Simulation summary

Task: estimate the r²SCAN+rVV10 result for K3Al5Te8(110) [No. 5].
Answer: specific surface energy 0.28 J/m^2

Task: estimate the r²SCAN result for La3TaSeS6(10-12) [No. 173].
Answer: specific surface energy 0.57 J/m^2

Task: estimate the r²SCAN result for BaYZr3Os2SnS(001) [No. 129].
Answer: specific surface energy 0.31 J/m^2

Q: What does r²SCAN+rVV10 give for CaBiO2Cl(100) [No. 11]?
A: The specific surface energy is 0.45 J/m^2.

Q: What does r²SCAN+rVV10 give for cesium nitrate(111) [No. 59]?
A: The specific surface energy is 0.26 J/m^2.

Q: What does r²SCAN give for ordered Ga0.25Al0.75N(110) [No. 31]?
A: The specific surface energy is 2.34 J/m^2.

Q: What does r²SCAN give for NaHf2N3(103) [No. 70]?
A: The specific surface energy is 1.20 J/m^2.

Task: estimate the r²SCAN result for OsIrSiP3(101) [No. 6].
Answer: specific surface energy 1.89 J/m^2

Task: estimate the r²SCAN result for the (001) surface of MgNi2Ge [Pnma] (no spin).
Answer: specific surface energy 1.39 J/m^2

Q: What does r²SCAN give for the (100) surface of BaSrCu4O4 [I-4m2]?
A: The specific surface energy is 0.66 J/m^2.

Q: What does r²SCAN give for Ti8Ge16O47Se(100) [No. 1]?
A: The specific surface energy is 0.60 J/m^2.

Q: What does r²SCAN give for Ni5AlSi(100) [No. 123]?
A: The specific surface energy is 2.30 J/m^2.

Task: estimate the r²SCAN result for La2TiIrO6(001) [No. 14] (remark: perhaps lowered by a distortion).
Answer: specific surface energy 0.62 J/m^2

Q: What does r²SCAN give for AlB2-type hafnium diboride(10-11)?
A: The specific surface energy is 3.05 J/m^2.

Task: estimate the r²SCAN result for the (101) surface of Na3AgAl4O8 [P-4].
Answer: specific surface energy 1.39 J/m^2

Task: estimate the r²SCAN result for BaSr2BiI3(10-12) [No. 152].
Answer: specific surface energy 0.37 J/m^2

Task: estimate the r²SCAN+rVV10 result for L12 Cu3Ag(110) [No. 221].
Answer: specific surface energy 1.77 J/m^2

Task: estimate the r²SCAN+rVV10 result for Zn3BeTe4(010) [No. 31].
Answer: specific surface energy 0.43 J/m^2

Task: estimate the r²SCAN+rVV10 result for the (001) surface of Cs2ThRu4Si2P2 [I4/mmm].
Answer: specific surface energy 0.14 J/m^2

Q: What does r²SCAN+rVV10 give for the (10-11) surface of CsNdS2 [R-3m]?
A: The specific surface energy is 0.62 J/m^2.

Q: What does r²SCAN give for the (001) surface of Na2LiPd2 [I4/mmm]?
A: The specific surface energy is 0.21 J/m^2.

Task: estimate the r²SCAN result for the (101) surface of Ni4GeSi [P21/m] (no spin).
Answer: specific surface energy 1.71 J/m^2

Q: What does r²SCAN give for germanium disulfide(111) [No. 43]?
A: The specific surface energy is 0.19 J/m^2.

Q: What does r²SCAN+U give for nickel nitrate(211) [No. 88]?
A: The specific surface energy is 0.20 J/m^2.